Simulation summary

Ti2CoSb (space group P2_1/m) was studied in PET-OMat-S (machine-learned potential), where its Hill-averaged shear modulus GH equals 56.47 GPa, its E_VRH equals 145.6 GPa, its polycrystalline Poisson's ratio ν (Hill average) equals 0.289, its longitudinal sound velocity vl (polycrystalline) equals 5.334 km s⁻¹, its transverse acoustic velocity vT in polycrystalline form equals 2.905 km s⁻¹ and its elastic Debye temperature θD equals 374.1 K.

MgGa6Al (space group P4/mmm) (at 10 GPa) was studied in DFT-PBEsol, where its volume per atom equals 15.4 Å³ per atom.

Sc4C3 (space group I-43d) was studied in DFT-PBEsol, where its volume per atom equals 13.0 Å³ per atom.

Mg7S2Se2Te3 (space group R3m) was studied in DFT-PBEsol, where its CBM effective mass equals 0.21 mₑ.

Within PET-OMat-S (machine-learned potential), CaAu4In2Sn (space group R-3m) is found to have a volume per atom of 22.1 Å³ per atom.

Within hybrid DFT (HSE06), CsRb2RhO4 (space group I-4m2) (-3% uniaxial strain along [001]) is found to have a lattice parameter along the a axis of 6.634 Å, a lattice parameter c of 7.536 Å, a calculated density of 4.713 g cm⁻³, a mean nearest-neighbour (NN) spacing of 2.268 Å, a shortest O–neighbor distance in the first coordination shell of 1.838 Å and a maximum distance from O to its first-shell neighbors of 1.838 Å.

C13H10N4S5 (space group C2) (at 0.5 GPa) was studied in PET-OMat-S+D3(BJ) (machine-learned potential), where its volume per atom equals 11.6 Å³ per atom.

HgCd3S4 (space group R3m) was studied in GAM, where its volume per atom equals 27.2 Å³ per atom.

Within SevenNet-0+D3(BJ) (machine-learned potential), CdHfF6 (space group P4/mmm) (-1.5% biaxial strain in the (001) plane) is found to have a strain-induced change in total energy of 6.486 meV/atom and an average of the two in-plane principal stresses (tension taken as positive) of -3.452 GPa.

Within PET-OMat-S (machine-learned potential), Mg3NbN3 (space group Cmcm) is found to have a lowest zone-centre optic mode frequency (negative when imaginary) of 23.74 cm-1.

Within DFT-PBEsol, CrRh4NiZn2 (space group P4/mmm) is found to have a calculated density of 10.64 g cm⁻³, a mean nearest-neighbour (NN) spacing of 2.574 Å, a lattice parameter along the a axis of 3.836 Å, a lattice parameter c of 6.926 Å and an average nearest-neighbor distance at the 8-coordinate Zn site of 2.584 Å.

Within DD-RSH-CAM, anticotunnite lithium oxide (at 16 GPa) is found to have a computed minimum direct band gap of 11.20 eV.

Within DFT-PBEsol, Ge3AsO4F3 (space group R3) (remark: doubtful) is found to have a hole effective mass mh* harmonically averaged over directions of 2.405 mₑ.

Within DFT (r2SCAN), Cs2CeI6 (space group P-3m1) is found to have a formation energy of -1.75 eV per atom.

Within optB88-vdW, Cs4Ag2PAs (space group Amm2) is found to have a computed minimum direct band gap of 1.023 eV.

TiFePt2 (space group I4/mmm) was studied in PET-OMat-S (machine-learned potential) (remark: without LO-TO splitting), where its highest phonon wavenumber at q = 0 (without LO–TO splitting) equals 236 cm-1.